{"compound": "LaLuAl2O6", "space_group": "I-42m", "method": "r2SCAN", "mh* (harmonic average over directions) [mₑ]": 1.136}
{"compound": "orthorhombic GaVO4", "space_group": "#65", "method": "rSCAN", "mh* (harmonic average over directions) [mₑ]": 1.734}